Computed values

Within GGA-PBE, TiMoCo4 in F-43m is found to have a heat of formation of -0.1 eV per atom.
Within LDA, Ga1 Ge2 In1 Te5 in P3m1 is found to have a heat of formation of -0.2 eV per atom.
C2 Si1 Ti1 in P6₃mc was studied in GGA-PBE, where its heat of formation equals -0.1 eV per atom.
As2 Be1 Sn1 in R3m was studied in PBEsol+D3(BJ) (remark: doubtful: it includes the strain energy of another functional's geometry), where its heat of formation equals 0.0 eV per atom.